Computed values

MgHfAuZn in F$\bar{4}$3m
functional: DFT (PBEsol)
E$_{f}$: -0.40 eV atom⁻¹

In$_{2}$B$_{2}$N$_{3}$As in Pmm2
functional: DFT (r2SCAN)
frequency of the lowest Γ-point optical mode (negative values denote imaginary frequencies): -326.4 cm⁻¹

CdPbSeTe in P3m1
functional: r2SCAN+rVV10
remark: doubtful: so small a gap may close between the k-points
computed energy gap: 0.03 eV

Ca$_{6}$S$_{5}$Se in C2/m
functional: DFT (LDA)
remark: doubtful: it includes the strain energy of another functional's geometry
E$_{f}$: -2.29 eV atom⁻¹

Pd$_{3}$InCu$_{2}$ in P$\bar{3}$m1
functional: DFT (PBEsol)
mean atomic volume: 14.7 Å3/atom

Sc$_{2}$HfP$_{2}$ in Immm
functional: OFR2
E$_{f}$: -1.12 eV atom⁻¹

KLi$_{2}$LaP$_{2}$ in P$\bar{3}$m1
functional: hybrid DFT (HSE06)
computed E$_{g}$ (direct): 2.023 eV
orientationally averaged effective hole mass (harmonic average): 0.413 m_e

In2GaAlSb3As in P1, +1% biaxial strain in the (001) plane
functional: DFT (r2SCAN)
mean atomic volume: 30.5 Å3/atom

AgMnInS$_{3}$ in P1, +1% biaxial strain in the (001) plane
functional: DFT (r2SCAN)
net magnetization: 0.00 μB per atom

2H-CuAlO2 in P63/mmc, -3.6% biaxial strain in the (11-20) plane
functional: r2SCANh
computed E$_{g}$ (direct): 3.581 eV

Ca4SnGeP4 in Cm
functional: PBEsol+D3(BJ)
remark: doubtful: it includes the strain energy of another functional's geometry
ΔH$_{mix}$ relative to Ca$_{2}$GeP$_{2}$ (Cmc21) and Ca$_{2}$SnP$_{2}$ (Cmc21): 6.218 meV/atom

MoVTe$_{4}$ in P$\bar{6}$m2
functional: hybrid DFT (HSE06)
maximum spin magnetic moment on a single atom: 1.483 μ_B